Calculated properties

## B3 AlP, Pt atom occupying an Al lattice site (PtAl)
DD-RSH-CAM results
distance from the Pt atom to its nearest neighbour, P (charge -1): 2.34 Å
displacement of the Pt atom from the lattice site (charge -1): 0.19 Å
distance from the Pt atom to its nearest neighbour, P (charge -2): 2.35 Å
displacement of the Pt atom from the lattice site (charge -2): 0.09 Å